r2SCAN predicts that Y$_{3}$AlVS$_{7}$ (space group P6$_{3}$) has an average Y vibrational frequency ω$_{av}$ of 135 1/cm, an average Al vibrational frequency ω$_{av}$ of 343 1/cm, an average V vibrational frequency ω$_{av}$ of 213 1/cm and an average S vibrational frequency ω$_{av}$ of 247 1/cm.

r2SCAN+U predicts that Mg(VO)$_{2}$(PO$_{4}$)$_{2}$ (space group P2$_{1}$/c) has an average Mg vibrational frequency ω$_{av}$ of 321 1/cm, an average V vibrational frequency ω$_{av}$ of 348 1/cm, an average P vibrational frequency ω$_{av}$ of 646 1/cm and an average O vibrational frequency ω$_{av}$ of 510 1/cm.

r2SCAN+rVV10 gives Sr4SiP4 (space group P42/nmc) an average Sr vibrational frequency ω$_{av}$ of 113 1/cm, an average Si vibrational frequency ω$_{av}$ of 335 1/cm and an average P vibrational frequency ω$_{av}$ of 227 1/cm.

r2SCAN+rVV10 predicts that kesterite AgCuZnSnSe$_{4}$ has a centroid of the phonon DOS of 136 1/cm, a Debye temp. (from avg. phonon frequency) of 261 K, a largest phonon band gap of 16 1/cm, a zero-point vibrational energy (ZPVE) of 25.3 meV per atom and a mass-specific isochoric heat capacity at 298 K of 0.284 kJ/(kg K).

r2SCAN+U predicts that CoPtRuO$_{6}$ (space group P$\bar{3}$1c) has a centroid of the phonon DOS of 373 1/cm, a Debye temp. (from avg. phonon frequency) of 715 K, a largest phonon band gap of 78 1/cm, a zero-point vibrational energy (ZPVE) of 69.3 meV per atom and a mass-specific isochoric heat capacity at 298 K of 0.373 kJ/(kg K).

r2SCAN gives CuFeS2 (space group I-42d) an average Cu vibrational frequency ω$_{av}$ of 124 1/cm, an average Fe vibrational frequency ω$_{av}$ of 196 1/cm and an average S vibrational frequency ω$_{av}$ of 267 1/cm.

r2SCAN predicts that V$_{3}$Zn$_{2}$N (space group P4$_{1}$32) has a centroid of the phonon DOS of 290 1/cm, a Debye temp. (from avg. phonon frequency) of 556 K, a largest phonon band gap of 233 1/cm, a zero-point vibrational energy (ZPVE) of 53.9 meV per atom and a mass-specific isochoric heat capacity at 298 K of 0.421 kJ/(kg K).

r2SCAN predicts that BaSrCu$_{2}$O$_{4}$ (space group Amm2) has an average Ba vibrational frequency ω$_{av}$ of 118 1/cm, an average Sr vibrational frequency ω$_{av}$ of 125 1/cm, an average Cu vibrational frequency ω$_{av}$ of 220 1/cm and an average O vibrational frequency ω$_{av}$ of 355 1/cm.

r2SCAN gives Ag$_{2}$MgSiS$_{4}$ (space group I$\bar{4}$) an average Ag vibrational frequency ω$_{av}$ of 66 1/cm, an average Mg vibrational frequency ω$_{av}$ of 254 1/cm, an average Si vibrational frequency ω$_{av}$ of 385 1/cm and an average S vibrational frequency ω$_{av}$ of 258 1/cm.

r2SCAN gives Ni$_{4}$GeSi$_{3}$ (space group P2$_{1}$/m) an average Ni vibrational frequency ω$_{av}$ of 207 1/cm, an average Ge vibrational frequency ω$_{av}$ of 190 1/cm and an average Si vibrational frequency ω$_{av}$ of 305 1/cm.

r2SCAN gives K$_{2}$Ag$_{2}$GeS$_{4}$ (space group Fddd) an average K vibrational frequency ω$_{av}$ of 98 1/cm, an average Ag vibrational frequency ω$_{av}$ of 79 1/cm, an average Ge vibrational frequency ω$_{av}$ of 207 1/cm and an average S vibrational frequency ω$_{av}$ of 229 1/cm.

r2SCAN+rVV10 gives InGa4Sb5 (space group R3m) an average In vibrational frequency ω$_{av}$ of 124 1/cm, an average Ga vibrational frequency ω$_{av}$ of 161 1/cm and an average Sb vibrational frequency ω$_{av}$ of 127 1/cm.

r2SCAN predicts that CaCuIn$_{2}$ (space group Cmcm) has an average Ca vibrational frequency ω$_{av}$ of 156 1/cm, an average Cu vibrational frequency ω$_{av}$ of 129 1/cm and an average In vibrational frequency ω$_{av}$ of 102 1/cm.

r2SCAN+U+rVV10 predicts that RbMnBr$_{3}$ (space group P6$_{3}$cm) has an average Rb vibrational frequency ω$_{av}$ of 52 1/cm, an average Mn vibrational frequency ω$_{av}$ of 145 1/cm and an average Br vibrational frequency ω$_{av}$ of 96 1/cm.

r2SCAN+U gives MnInGaF6 (space group P312) an average Mn vibrational frequency ω$_{av}$ of 197 1/cm, an average In vibrational frequency ω$_{av}$ of 52 1/cm, an average Ga vibrational frequency ω$_{av}$ of 248 1/cm and an average F vibrational frequency ω$_{av}$ of 279 1/cm.

r2SCAN+U predicts that FeCrV$_{4}$O$_{12}$ (space group C2) has an average Fe vibrational frequency ω$_{av}$ of 229 1/cm, an average Cr vibrational frequency ω$_{av}$ of 305 1/cm, an average V vibrational frequency ω$_{av}$ of 369 1/cm and an average O vibrational frequency ω$_{av}$ of 439 1/cm.

r2SCAN+rVV10 predicts that BaCaSnSb$_{2}$ (space group Cmc2$_{1}$) has a centroid of the phonon DOS of 98 1/cm, a Debye temp. (from avg. phonon frequency) of 187 K, a largest phonon band gap of 14 1/cm, a zero-point vibrational energy (ZPVE) of 18.1 meV per atom and a mass-specific isochoric heat capacity at 298 K of 0.226 kJ/(kg K).

r2SCAN+rVV10 gives TiMoTe$_{3}$F (space group P3m1) an average Ti vibrational frequency ω$_{av}$ of 200 1/cm, an average Mo vibrational frequency ω$_{av}$ of 211 1/cm, an average Te vibrational frequency ω$_{av}$ of 132 1/cm and an average F vibrational frequency ω$_{av}$ of 183 1/cm.

r2SCAN predicts that K3NpO4(O2) (space group P21/c) has an average K vibrational frequency ω$_{av}$ of 130 1/cm, an average Np vibrational frequency ω$_{av}$ of 160 1/cm and an average O vibrational frequency ω$_{av}$ of 368 1/cm.

r2SCAN gives Pb2(CO3)F2 (space group Pbcn) an average Pb vibrational frequency ω$_{av}$ of 75 1/cm, an average C vibrational frequency ω$_{av}$ of 974 1/cm, an average O vibrational frequency ω$_{av}$ of 458 1/cm and an average F vibrational frequency ω$_{av}$ of 210 1/cm.

r2SCAN+rVV10 gives Tl$_{2}$BeBr$_{4}$ (space group P2$_{1}$/m) an average Tl vibrational frequency ω$_{av}$ of 39 1/cm, an average Be vibrational frequency ω$_{av}$ of 456 1/cm and an average Br vibrational frequency ω$_{av}$ of 96 1/cm.

r2SCAN gives KBaPO$_{4}$ (space group Pnma) an average K vibrational frequency ω$_{av}$ of 122 1/cm, an average Ba vibrational frequency ω$_{av}$ of 106 1/cm, an average P vibrational frequency ω$_{av}$ of 634 1/cm and an average O vibrational frequency ω$_{av}$ of 460 1/cm.

r2SCAN gives half-Heusler LiZnSb an average Li vibrational frequency ω$_{av}$ of 290 1/cm, an average Zn vibrational frequency ω$_{av}$ of 119 1/cm and an average Sb vibrational frequency ω$_{av}$ of 112 1/cm.

r2SCAN+U predicts that BaMn$_{2}$(P$_{2}$O$_{7}$)$_{2}$ (space group P$\bar{1}$) has an average Ba vibrational frequency ω$_{av}$ of 87 1/cm, an average Mn vibrational frequency ω$_{av}$ of 281 1/cm, an average P vibrational frequency ω$_{av}$ of 637 1/cm and an average O vibrational frequency ω$_{av}$ of 519 1/cm.